Calculated properties

- (101̄0)-oriented HfN surface (space group P6₃/mmc), 5.4 Å thick: DFT (PBEsol) surface formation energy 2.3 J/m2
- (001)-oriented TaO₂ surface (space group P2₁/c), 7.6 Å thick: DFT (PBEsol) surface formation energy 1.3 J/m2
- ScVO3 (space group R-3), (10-11) surface, 8.5 Å film: DFT-LDA (remark: doubtful: it includes the strain energy of another functional's geometry) surface formation energy 2.0 J/m2
- (112̄0)-oriented TlY₂CsSe₄ surface (space group P6̄m2), 6.2 Å thick: SevenNet-l3i5 (machine-learned potential) surface formation energy 0.5 J/m2
- Ni3Cu (space group C2/m), (010) surface, 3.7 Å film: HSE06 hybrid DFT (remark: doubtful: it includes the strain energy of another functional's geometry) surface formation energy 1.5 J/m2
- (101̄1)-oriented LaMg₈Sb₆ surface (space group R3̄), 13.3 Å thick: WC (remark: doubtful: it includes the strain energy of another functional's geometry) surface formation energy 0.7 J/m2
- (101)-oriented PbBaCl₄ surface (space group P4/mmm), 4.1 Å thick: HSE06 hybrid DFT surface formation energy 0.2 J/m2
- (100)-oriented Co₂Ti₂Y surface (space group I4/mmm), 12.3 Å thick: BEEF-vdW (remark: doubtful: it includes the strain energy of another functional's geometry) surface formation energy 1.9 J/m2
- (101̄0)-oriented IrLa₂ surface (space group P3̄m1), 7.3 Å thick: rev-vdW-DF2 (remark: doubtful: it includes the strain energy of another functional's geometry) surface formation energy 1.0 J/m2
- (111)-oriented AgPd₃ surface (space group Pm3̄m), 6.8 Å thick: EAM (force field) surface formation energy 1.4 J/m2
- (110)-oriented Ni₈Ti surface (space group I4/mmm), 15.8 Å thick: SevenNet-0 (machine-learned potential) surface formation energy 1.9 J/m2
- CuI2Br (space group P21/m), (010) surface, 11.9 Å film: PET-MAD-S 1.6 (machine-learned potential) surface formation energy 0.4 J/m2